PET-OMat-S (machine-learned potential) gives Ti3MoIr (Cmcm) a lowest zone-center optical phonon frequency (negative if imaginary) of 101.0 1/cm.
hybrid DFT (HSE06) gives the neutral H interstitial in InTaOBr4 (#1) (28-atom supercell, elemental reference states) (remark: doubtful: it includes the strain energy of another functional's geometry) a ΔEf of 0.97 eV.
r²SCAN+SOC predicts that a LaPt2ZnSi(1 0 0) slab (#129) (4.2 Å thin film) has a density of states within about 0.2 eV of the Fermi energy of 0.537 states/eV per atom.
r²SCAN+rVV10 predicts that P substituting for Te (5-fold site) in Na2PtTe2 (#36) (substituted fraction x = 1/12) has a total spin magnetic moment of the cell of 1 μ_B and a largest local magnetic moment (spin contribution) of 0.286 μ_B.
HSE12 gives Pd3As (P1) a density of states within about 0.4 eV of the Fermi energy of 0.289 states/eV per atom.
hybrid DFT (HSE06) predicts that Ta2MoWIr6Co6 (#44) (remark: doubtful: it includes the strain energy of another functional's geometry) has a ΔE_mix vs. Amm2 TaWIr3Co3 and Amm2 TaMoIr3Co3 of 129.0 meV atom⁻¹.
MS-B86bl gives Ag2Al5 (#139) a density of states within about 0.4 eV of the Fermi energy of 0.353 states/eV per atom.
DFT-PBEsol predicts that a Nb2TiMoC4(1 0 0) slab (#119) (8.8 Å thin film) has a work function Φ of 3.82 eV.
DFT-PBEsol gives a Ti4AlGeN2(11-20) slab (#187) (4.5 Å thin film) a density of states within about 0.2 eV of the Fermi energy of 0.720 states/eV per atom.
LDA+SOC predicts that a (0001)-oriented slab of Ir4Co (t_film ≈ 11 Å, surface ∥ parent {111}_cubic) has a density of states within about 0.2 eV of the Fermi energy of 1.308 states/eV per atom, a largest local magnetic moment (spin contribution) of 1.333 μ_B and a maximum absolute site-resolved orbital moment m_orb of 0.089 μ_B.
DFT (r2SCAN) gives As substituting for Te (site 2 of 4) in Cd5ZnSe2Te4 (#156) (substituted fraction x = 1/16) (remark: doubtful) a total spin magnetic moment of the cell of 0.489 μ_B and a largest local magnetic moment (spin contribution) of 0.093 μ_B.
DFT (r2SCAN) gives the neutral N self-interstitial in BaLaNO (#29) (32-atom simulation cell) a calculated energy separation between the highest filled and lowest empty states of 0.430 eV.
HSE12s gives SrAu2AgZn2 (#164) a calculated bandgap of 0.00 eV.
OFR2 predicts that BaPdP (P63/mmc) has a density of states within about 0.2 eV of the Fermi energy of 0.656 states/eV per atom.
DFT-PBEsol predicts that the (110) surface of MgCo5Ga4 (P4/mmm) (6.1 Å film) has an average nearest-neighbor distance of 2.416 angstrom, a film thickness (nucleus to nucleus) of 4.491 angstrom and a smallest interatomic separation of 2.294 angstrom.
r²SCAN+SOC predicts that neutral antisite Ag on the Mg sublattice in MgAg2Cu (#119) (36-atom supercell, elemental reference states) (remark: doubtful: it includes the strain energy of another functional's geometry) has a ΔEf of 0.61 eV.